- gaseous GeMe(CF3), name: methyl(trifluoromethyl)germanium: binary-encounter-Bethe (BEB) theory on Hartree-Fock orbitals with an ωB97M-V threshold (remark: not checked against measurements) total ionization cross section at an incident electron energy of 10 eV 0.120 Å², total ionization cross section at an incident electron energy of 12 eV 0.511 Å², total ionization cross section at an incident electron energy of 15 eV 1.22 Å², total ionization cross section at an incident electron energy of 20 eV 2.81 Å², total ionization cross section at an incident electron energy of 30 eV 5.94 Å², total ionization cross section at an incident electron energy of 50 eV 8.95 Å²
- gaseous SiEtF, name: ethylfluorosilicon: binary-encounter-Bethe (BEB) theory on Hartree-Fock orbitals with an ωB97M-V threshold (remark: not checked against measurements) total ionization cross section at an incident electron energy of 10 eV 0.271 Å², total ionization cross section at an incident electron energy of 12 eV 0.721 Å², total ionization cross section at an incident electron energy of 15 eV 1.51 Å², total ionization cross section at an incident electron energy of 20 eV 3.41 Å², total ionization cross section at an incident electron energy of 30 eV 6.43 Å², total ionization cross section at an incident electron energy of 50 eV 8.92 Å²
- gaseous SiEt4, name: tetraethylsilane: binary-encounter-Bethe (BEB) theory on Hartree-Fock orbitals with an ωB97M-V threshold (remark: not checked against measurements) total ionization cross section at an incident electron energy of 10 eV 0.164 Å², total ionization cross section at an incident electron energy of 12 eV 1.08 Å², total ionization cross section at an incident electron energy of 15 eV 3.23 Å², total ionization cross section at an incident electron energy of 20 eV 9.09 Å², total ionization cross section at an incident electron energy of 30 eV 17.6 Å², total ionization cross section at an incident electron energy of 50 eV 24.6 Å²
- gaseous RuMeCl2, name: dichloro(methyl)ruthenium: binary-encounter-Bethe (BEB) theory on Hartree-Fock orbitals with an ωB97M-V threshold (remark: not checked against measurements; Hartree-Fock's electronic state may differ from DFT's) total ionization cross section at an incident electron energy of 10 eV 0.117 Å², total ionization cross section at an incident electron energy of 12 eV 0.569 Å², total ionization cross section at an incident electron energy of 15 eV 2.20 Å², total ionization cross section at an incident electron energy of 20 eV 5.40 Å², total ionization cross section at an incident electron energy of 30 eV 9.74 Å², total ionization cross section at an incident electron energy of 50 eV 13.3 Å²
- gaseous TiCl3(NC4H8), name: trichloro(pyrrolidino)titanium: binary-encounter-Bethe (BEB) theory on Hartree-Fock orbitals with an ωB97M-V threshold (remark: not checked against measurements; Hartree-Fock's electronic state may differ from DFT's) total ionization cross section at an incident electron energy of 10 eV 0.121 Å², total ionization cross section at an incident electron energy of 12 eV 0.404 Å², total ionization cross section at an incident electron energy of 15 eV 2.27 Å², total ionization cross section at an incident electron energy of 20 eV 7.52 Å², total ionization cross section at an incident electron energy of 30 eV 15.1 Å², total ionization cross section at an incident electron energy of 50 eV 21.6 Å²
- gaseous SiH3(SH), name: (sulfanyl)silane: binary-encounter-Bethe (BEB) theory on Hartree-Fock orbitals with an ωB97M-V threshold (remark: not checked against measurements) total ionization cross section at an incident electron energy of 10 eV 0.00862 Å², total ionization cross section at an incident electron energy of 12 eV 0.374 Å², total ionization cross section at an incident electron energy of 15 eV 1.42 Å², total ionization cross section at an incident electron energy of 20 eV 3.57 Å², total ionization cross section at an incident electron energy of 30 eV 6.35 Å², total ionization cross section at an incident electron energy of 50 eV 8.16 Å²
- gaseous V(SH)3, name: tris(sulfanyl)vanadium: binary-encounter-Bethe (BEB) theory on Hartree-Fock orbitals with an ωB97M-V threshold (remark: not checked against measurements; its ionization threshold is unsure; Hartree-Fock's electronic state may differ from DFT's) total ionization cross section at an incident electron energy of 10 eV 0.134 Å², total ionization cross section at an incident electron energy of 12 eV 0.930 Å², total ionization cross section at an incident electron energy of 15 eV 3.18 Å², total ionization cross section at an incident electron energy of 20 eV 6.96 Å², total ionization cross section at an incident electron energy of 30 eV 11.4 Å², total ionization cross section at an incident electron energy of 50 eV 14.6 Å²
- gaseous P(tBu), name: (tert-butyl)phosphorus: binary-encounter-Bethe (BEB) theory on Hartree-Fock orbitals with an ωB97M-V threshold (remark: not checked against measurements) total ionization cross section at an incident electron energy of 10 eV 0.397 Å², total ionization cross section at an incident electron energy of 12 eV 1.10 Å², total ionization cross section at an incident electron energy of 15 eV 2.45 Å², total ionization cross section at an incident electron energy of 20 eV 5.67 Å², total ionization cross section at an incident electron energy of 30 eV 10.3 Å², total ionization cross section at an incident electron energy of 50 eV 13.8 Å²